Formula, Symmetry, Case, Method, Remark, Result
(001)-oriented tetragonal Fe3Co2 surface, "I4/mmm, #139", film thickness 14.1 Å, DFT (LDA), -, DOS within ~0.2 eV of EF 1.045 states/eV per atom; spin polarization near the Fermi level -60.04 %; highest spin magnetic moment among all atomic sites 2.811 Bohr magnetons
MoIr5, C2/m, "(010) surface, 3.8 Å film", hybrid DFT (HSE06), -, DOS within ~0.2 eV of EF 1.026 states/eV per atom
(110)-oriented orthorhombic Ca2Ag surface, "Pnma, #62", film thickness 3.5 Å, hybrid DFT (HSE06), doubtful, DOS within ~0.2 eV of EF 0.621 states/eV per atom
(11-20)-oriented rhombohedral Ba2MgAu6Si surface, "R-3m, #166", film thickness 10.1 Å, vdW-DF3-opt1, doubtful, DOS within ~0.2 eV of EF 0.418 states/eV per atom
MgYSc4, P4/mmm, "(101) surface, 9.6 Å film", DFT (r2SCAN), -, DOS within ~0.2 eV of EF 1.631 states/eV per atom
cubic Cs2TlMnCl6, "Fm-3m, #225", -, r2SCAN+rVV10, -, DOS within ~0.2 eV of EF 0.207 states/eV per atom; spin polarization near the Fermi level 100 %; highest spin magnetic moment among all atomic sites 4.046 Bohr magnetons
orthorhombic silver indium sulfide, "Pmn2_1, #31", -, PBEsol+D3(BJ), -, DOS within ~0.2 eV of EF 0.070 states/eV per atom
(100)-oriented tetragonal CaPt2AlSi surface, "P4/nmm, #129", film thickness 8.3 Å, optB88-vdW, -, DOS within ~0.2 eV of EF 0.489 states/eV per atom